First-principles data

Ni8Y3B6 in Fmmm by GGA-PBE -> ΔHf -0.5 eV/atom
ordered In0.75Sc0.25N in P3m1 by SevenNet-l3i5 (machine-learned potential) -> bulk elastic modulus 124 GPa
Al6WTi in C2/m by PET-MAD-S 1.6 (machine-learned potential) -> bulk elastic modulus 128 GPa
AgPtRu2 in P3m1, -3% (0001) biaxial strain by r²SCAN -> volume 14 Å^3/atom
SnWS3Se in P3m1 by PBE+D3(BJ) -> ΔHf -0.4 eV/atom
GaAl2Sb3 in P3m1 by GGA-PBE -> mass density 4.483 g/cm3, average nearest-neighbor distance ⟨dNN⟩ 2.695 Å, lattice parameter along the a axis 4.405 Å, unit-cell parameter c 10.78 Å, mean distance between the antimony site and the 4 closest atoms 2.696 Å
Ni2AgSn in Fm-3m, +3.6% biaxial strain in the (110) plane by LDA -> electronic DOS in a window of about ±0.2 eV centered on the Fermi energy 0.588 states/eV per atom, mean magnitude of the group velocity on the Fermi surface 5.909 10⁵ m/s
ordered Sn0.5Ge0.5Te, nanosheet, ε_biax = +4% in plane by PET-MAD-S 1.6 (machine-learned potential) (remark: doubtful: it relaxed to a cell whose proportions differ from the given one's by over 8%) -> energy relative to the unstrained structure 18.90 meV/atom, mean in-plane stress (σxx + σyy)/2 (negative in compression) 1.322 N/m
RbLaRu2O6 in P4/mmm by MACE-MPA-0 (machine-learned potential) -> lowest zone-center optical phonon frequency (negative if imaginary) 38.85 cm⁻¹
CoPdNiSi6 in Imm2, +1.6% uniaxial strain along [010], other dimensions held by r²SCAN -> electronic DOS in a window of about ±0.2 eV centered on the Fermi energy 0.150 states/eV per atom, energy relative to the unstrained structure 2.256 meV/atom, uniaxial stress σ (positive in tension) 3.292 GPa
Ga4ScYN6 in Cm by rev-vdW-DF2 -> CBM effective mass 0.42 m0
CoSbS in P213, -0.8% biaxial strain in the (001) plane by MACE-MPA-0+D3(BJ) (machine-learned potential) -> lowest zone-center optical phonon frequency (negative if imaginary) 120.2 cm⁻¹
FeMo in Cmme by r²SCAN -> magnetization M 1.3 μB/atom
cubic SrZrO3 in Pm-3m by GGA-PBEsol -> GH 94.50 GPa, VRH-averaged elastic modulus E 238.0 GPa, elastic stiffness constant C11 343.3 GPa, elastic stiffness constant C12 75.44 GPa, elastic stiffness constant C44 74.61 GPa [observed: SrZrO3 (perovskite, Pnma): Young's modulus 170 GPa]
SiMoN2Cl4 in Amm2 by HSE06@PBE -> calculated lowest direct band-gap energy E_dir 3.180 eV
TlLuPI in R3m, -3.6% biaxial (0001) strain at constant perpendicular cell length by PBE+D3(BJ) -> lowest zone-center optical phonon frequency (negative if imaginary) 50.89 cm⁻¹
Ho2O2Se in P-3m1 by GGA-PBE -> maximum local spin moment 3.813 μB [observed: ordered moment 9.3 μB (for Ho, 1.5 K)]
As4S3Te3 in C2/m by r2SCAN+rVV10 -> calculated band gap 0.0 eV
ordered W0.5Mo0.5O2 in P-6m2, -1% (0001) biaxial strain by PET-OMat-S+D3(BJ) (machine-learned potential) (remark: without LO-TO splitting) -> highest Γ-point phonon frequency 733 cm⁻¹
ordered Hf0.5Zr0.5Se2, nanosheet, ε_biax = +1% in plane by GGA-PBEsol (remark: doubtful) -> CBM effective mass 0.31 m0
Li2AgN in P4/mmm by PET-OMat-S (machine-learned potential) -> ΔHf -0.2 eV/atom
In3TeSeS in Cm, +2% biaxial (100) strain at constant perpendicular cell length by HSE06 (remark: doubtful: the step to a band edge, which was taken from another method's bands, may not hold here) -> calculated band gap 0.9 eV
ordered PtGe0.5Si0.5 in Pmc2_1, -0.75% (001) biaxial strain by MACE-MPA-0 (machine-learned potential) -> energy relative to the unstrained structure 1.233 meV/atom, average of the two in-plane principal stresses (tension taken as positive) -1.659 GPa
SnCdSe2, sheet by GGA-PBE -> average nearest-neighbor distance ⟨dNN⟩ 2.671 Å, z_max − z_min of the atomic positions 2.879 Å, lattice parameter along the a axis 4.285 Å, b-axis lattice constant 4.533 Å, mean distance between the cadmium site and the 3 closest atoms 2.628 Å